terbium aluminium borate (TbAl$_3$(BO$_3$)$_4$) in R32 by r2SCAN → frequency ω of the strongest infrared-active mode 1256 cm-1, highest infrared intensity among the vibrational modes 4903 km/mol, total integrated IR intensity 17855 km/mol, maximum polar LO phonon wavenumber 1469 cm-1
Ca$_3$(BO$_3$)As in P6$_3$/mmc by r2SCAN → frequency ω of the strongest infrared-active mode 1298 cm-1, highest infrared intensity among the vibrational modes 2949 km/mol, total integrated IR intensity 5975 km/mol, maximum polar LO phonon wavenumber 1342 cm-1
HfSnF$_6$ in Fm$\bar{3}$m by r2SCAN → frequency ω of the strongest infrared-active mode 382 cm-1, highest infrared intensity among the vibrational modes 3206 km/mol, total integrated IR intensity 4074 km/mol, maximum polar LO phonon wavenumber 553 cm-1
Mn$_2$OF$_3$ in Imma by r²SCAN+U and HSE06 → frequency ω of the strongest infrared-active mode 499 cm-1, highest infrared intensity among the vibrational modes 1247 km/mol, total integrated IR intensity 3129 km/mol, maximum polar LO phonon wavenumber 687 cm-1
CaMnP4O12 in C2/c by r²SCAN+U and HSE06 → frequency ω of the strongest infrared-active mode 1272 cm-1, highest infrared intensity among the vibrational modes 1945 km/mol, total integrated IR intensity 12655 km/mol, maximum polar LO phonon wavenumber 1349 cm-1
rhombohedral ferric fluoride in R$\bar{3}$c by r²SCAN+U and HSE06 → frequency ω of the strongest infrared-active mode 505 cm-1, highest infrared intensity among the vibrational modes 741 km/mol, total integrated IR intensity 1819 km/mol, maximum polar LO phonon wavenumber 673 cm-1
Na$_2$Ga$_2$GeSe$_6$ in Fdd2 by r²SCAN+rVV10 and r²SCAN → frequency ω of the strongest infrared-active mode 219 cm-1, highest infrared intensity among the vibrational modes 283 km/mol, total integrated IR intensity 1917 km/mol, maximum polar LO phonon wavenumber 304 cm-1
B4 magnesium selenide by r²SCAN+rVV10 and r²SCAN → frequency ω of the strongest infrared-active mode 279 cm-1, highest infrared intensity among the vibrational modes 368 km/mol, total integrated IR intensity 567 km/mol, maximum polar LO phonon wavenumber 347 cm-1